Simulation summary

Q: What does DFT-r2SCAN give for the (012) surface plane of monoclinic Ti3W (P2_1/m) (outermost layer Ti3W, subsurface Ti3W)?
A: The tensile surface stress averaged over directions is 1.6 N/m.

Task: estimate the DFT-r2SCAN result for the (0001) surface plane of hexagonal Ca2CuZn2P3 (P6_3/mmc) (outermost layer Zn, subsurface P).
Answer: tensile surface stress averaged over directions 0.8 N/m

Q: What does DFT-r2SCAN give for the (001) surface of Sm2OS2 (P21/c) (ending in S over S and O) (remark: 4f levels left out)?
A: The tensile surface stress averaged over directions is 0.4 N/m.

Task: estimate the DFT-r2SCAN result for the (010) surface plane of orthorhombic Pt3B (Imm2) (outermost layer half a layer of PtB, subsurface Pt).
Answer: tensile surface stress averaged over directions 1.4 N/m

Task: estimate the DFT-r2SCAN result for the (10-10) surface plane of hexagonal V2CAs (P6_3/mmc) (outermost layer As (out of V2As), subsurface 2 V (out of V2As) and 2 C).
Answer: tensile surface stress averaged over directions 2.3 N/m

Task: estimate the DFT-r2SCAN result for the (101) surface plane of orthorhombic ScCoP (Pnma) (outermost layer ScP, subsurface Sc).
Answer: tensile surface stress averaged over directions 1.4 N/m

Task: estimate the DFT-r2SCAN result for the (0001) surface of Zr3Al4C6 (R-3m) (ending in Al over C).
Answer: tensile surface stress averaged over directions 2.5 N/m

Q: What does DFT-r2SCAN give for the (0001) surface plane of rhombohedral La2Rh3Ir (R-3m) (outermost layer half a layer of Ir, subsurface La)?
A: The tensile surface stress averaged over directions is 2.6 N/m.

Task: estimate the DFT-r2SCAN result for the (100) surface plane of tetragonal Hf4CoP (P4/mcc) (outermost layer half a layer of P, subsurface Hf).
Answer: tensile surface stress averaged over directions -0.2 N/m

Q: What does DFT-r2SCAN give for the (110) surface plane of monoclinic AgTiO(AsO4) (C2/c) (outermost layer O, subsurface AgOAs)?
A: The tensile surface stress averaged over directions is 1.8 N/m.

Task: estimate the r2SCAN+rVV10 result for the (010) surface of As2S3O12 (P21/c) (ending in O (out of AsO3) over SO (out of SO4), O (out of SO3), AsO2 (out of AsO3), half a plane of As2O2, O (out of AsO3), SO, SO2 (out of SO3), 3 O (out of SO4), SO4, SO3, SO, AsO2 (out of AsO3) and As2O2).
Answer: tensile surface stress averaged over directions -0.2 N/m

Q: What does DFT-r2SCAN give for the (001) surface plane of monoclinic La4Ni2Zn3 (P2/m) (outermost layer Zn, subsurface La)?
A: The tensile surface stress averaged over directions is 0.2 N/m.

Task: estimate the DFT-r2SCAN result for the (010) surface plane of orthorhombic TmPdGa2 (Cmcm) (outermost layer Tm, subsurface 2 Ga).
Answer: tensile surface stress averaged over directions 0.8 N/m

Q: What does DFT-r2SCAN give for the (10-1) surface plane of monoclinic TmP5 (P2_1/m) (outermost layer P, subsurface TmP2) (remark: 4f levels left out)?
A: The tensile surface stress averaged over directions is 1.1 N/m.

Task: estimate the DFT-r2SCAN result for the (010) surface plane of orthorhombic HgBeS2 (Pna2_1) (outermost layer S, subsurface HgBe).
Answer: tensile surface stress averaged over directions 0.1 N/m

Q: What does DFT-r2SCAN give for the (001) surface plane of orthorhombic YCoGe (Pnma) (outermost layer Y, subsurface Ge)?
A: The tensile surface stress averaged over directions is 1.8 N/m.

Task: estimate the DFT-r2SCAN result for the (10-11) surface of SnNbSe2 (P63/mmc) (ending in half a plane of Sn over Se).
Answer: tensile surface stress averaged over directions -0.2 N/m

Task: estimate the DFT-r2SCAN result for the (110) surface plane of Mo (outermost layer Mo, subsurface Mo).
Answer: tensile surface stress averaged over directions 3.0 N/m

Q: What does DFT-r2SCAN give for the (10-12) surface plane of hexagonal EuZnGe (P6_3/mmc) (outermost layer ZnGe, subsurface 2 Eu)?
A: The tensile surface stress averaged over directions is 0.5 N/m.

Task: estimate the DFT-r2SCAN result for the (010) surface plane of orthorhombic HfTiN (Cmmm) (outermost layer Hf, subsurface Ti2N2).
Answer: tensile surface stress averaged over directions 2.0 N/m

Q: What does DFT-r2SCAN give for the (100) surface plane of orthorhombic BaRh2In5 (Immm) (outermost layer BaRh2In5, subsurface BaRh2In5)?
A: The tensile surface stress averaged over directions is 0.9 N/m.

Task: estimate the r2SCAN+rVV10 result for the (11-20) surface plane of trigonal Mg4CdTe5 (P3m1) (outermost layer Mg4CdTe5, subsurface Mg4CdTe5).
Answer: tensile surface stress averaged over directions 0.3 N/m

Q: What does DFT-r2SCAN give for the (100) surface plane of monoclinic Sm5Ir2 (C2/c) (outermost layer Sm, subsurface Ir)?
A: The tensile surface stress averaged over directions is 0.7 N/m.

Task: estimate the DFT-r2SCAN result for the (10-11) surface plane of trigonal CaCd2P2 (P-3m1) (outermost layer Cd, subsurface P).
Answer: tensile surface stress averaged over directions 0.7 N/m

Q: What does DFT-r2SCAN give for the (0001) surface of CaCO3 (P321) (ending in half a plane of Ca over CO3)?
A: The tensile surface stress averaged over directions is 0.6 N/m.

Task: estimate the DFT-r2SCAN result for the (100) surface of LaAg2In (Fm-3m) (ending in half a plane of Ag over LaIn).
Answer: tensile surface stress averaged over directions 1.1 N/m

Q: What does DFT-r2SCAN give for the (011) surface plane of orthorhombic Zr3Cr2Ga6 (Pmmn) (outermost layer half a layer of Cr, subsurface Ga)?
A: The tensile surface stress averaged over directions is 1.8 N/m.

Q: What does DFT-r2SCAN give for the (001) surface of Mn2Fe (C2/c) (ending in Mn2Fe over Mn2Fe)?
A: The tensile surface stress averaged over directions is 0.0 N/m.

Task: estimate the DFT-r2SCAN result for the (101) surface of YRuSi (Pnma) (ending in Y over YSi).
Answer: tensile surface stress averaged over directions 2.0 N/m

Task: estimate the DFT-r2SCAN result for the (100) surface of PuPd (Pnma) (ending in Pd over Pu).
Answer: tensile surface stress averaged over directions 0.4 N/m

Q: What does r2SCAN+rVV10 give for the (100) surface plane of triclinic NaAu(CN3S2)2·3H2O (P-1) (outermost layer HO (out of NSHO2), subsurface 2 H (out of N2H2), 2 N (out of N2H2), NSO (out of NSHO2) and N)?
A: The tensile surface stress averaged over directions is 0.0 N/m.

Q: What does DFT-r2SCAN give for the (001) surface plane of orthorhombic NdPdSn (Pnma) (outermost layer Nd, subsurface PdSn)?
A: The tensile surface stress averaged over directions is 1.5 N/m.